Simulation summary

formula & case & method & remark & core-level Al 2p3/2 binding energy (from the vacuum level of the adsorbate-free surface, calibrated to one measured line) [eV] \\
\hline
clean α-Al$_{2}$O$_{3}$(0001) & surface Al atom (bonded to H and 3 O; 0.6 Å above the adsorbate-free surface's top heavy atom) beside reacted AlHMe2 (split into CH3Al (on O), H (on Al) and CH3 (on Al)), coverage 0.73 per nm² & PBEsol ΔSCF on r2SCAN+rVV10 geometries & its lab check passed, but had no case like this; its calibration, in a metal, may not carry over; other products may be lower & 77.76 \\